{"formula": "a-Si3N4 with 4.3 NH2/nm² and 4.3 NH/nm²", "case": "H2O adsorbed on a full inhibitor layer of methanesulfonic acid (bound by MeSO3H + NH2* → CH3SO3* + NH3; 3.4 per nm²), 1.16 nm² surface unit cell", "xc": "transition-state theory on ωB97M-V//r2SCAN+rVV10", "remark": "r2SCAN+rVV10 missed its lab check on layers' densities and losses; one patch of a glass that a learned potential made; the slab has a lower form", "Arrhenius activation energy of molecular desorption at 250 °C [eV]": 0.49, "log10 of the molecular desorption rate constant in s⁻¹ at 150 °C": 9.7, "log10 of the molecular desorption rate constant in s⁻¹ at 250 °C": 10.8, "log10 of the molecular desorption rate constant in s⁻¹ at 350 °C": 11.6, "log10 of the molecular desorption rate constant in s⁻¹ at 450 °C": 12.1}